DFT results

ordered Ge0.125Si0.875 (space group Amm2), at 6 GPa | GFN1-xTB (tight binding) (remark: without LO-TO splitting) | top optical phonon 492 cm-1